diamond cubic silicon (Fd-3m), Ge<sub>Si</sub>-N<sub>i</sub> pair, charge 0, spin 1/2, about Cs symmetry, nucleus: Si with 1 N at 1.76 Å, 2 Si at 2.33 Å and 1 Ge at 2.49 Å, 3.0 Å from the atom with the most spin by r2SCAN on HSE06 geometries => spin density integrated over the atom's Voronoi cell 0.016 electrons